First-principles data

- PtNi6Au in P4/mmm, (001) in-plane biaxial strain of -0.75%: EAM (force field) volume per atom 11.8 Å^3/atom
- K2LaYO4 in P2/m: HSE06 volume per atom 17.3 Å^3/atom